Computed values

rSCAN predicts that CaMg₃F₈ (Pm3̄m) (remark: doubtful: it includes the strain energy of another functional's geometry) has an energy of mixing from CaF2 and MgF2 in the Fm-3m structure of 39.70 meV/atom.